DFT results

When the protolytic elimination of CH4 from Ta(CH3O)(CH3)2Cl2 + CH3OH to form Ta(CH3O)2(CH3)Cl2 in the gas phase is calculated with transition-state theory with Eckart tunneling on PW6B95-D3(BJ)//ωB97X-D3(BJ) (remark: the same calculation in ωB97M-V missed its lab check on rates), the log10 rate constant (cm3 molecule-1 s-1, 100 °C, high-P limit) is -18.2, the log10 rate constant (cm3 molecule-1 s-1, 200 °C, high-P limit) is -17.7, the log10 rate constant (cm3 molecule-1 s-1, 300 °C, high-P limit) is -17.2 and the log10 rate constant (cm3 molecule-1 s-1, 400 °C, high-P limit) is -16.9.
When the product complex (PC) for the ligand exchange InF3(g) + BCl3(g) → InClF2(g) + BCl2F(g) (singlet) is calculated with r²SCAN-D4//ωB97X-D3(BJ) (remark: not checked against measurements), the enthalpy at 298 K with respect to the infinitely separated reactants is -194.1 kJ/mol.
We ran ωB97M-V//ωB97X-D3(BJ) on the gas-phase dissociation Ni(CO)2(NCMe) → Ni(CO)(NCMe) + CO (NCMe: acetonitrile) (remark: not checked against measurements) and found that its BDE at 0 K is 1.11 eV.
We ran rev-vdW-DF2//r²SCAN+rVV10 on the reaction O-H* + O-InEt2* → (O)2InEt* + C2H6 (later ligand exchange; following O-H* + InEt3 → O-InEt2* + C2H6; the grafted In is bonded to one O and one OH of the surface) on a-SiO2 surface with an areal OH density of 4.1 × 10¹⁴ cm⁻² (1.45 nm² cell) (remark: r2SCAN+rVV10 missed its lab check on barriers; one patch of a glass that a learned potential made) and found that its Ea is 1.31 eV and its ΔE‡_rev (adsorbed products → TS) is 1.43 eV.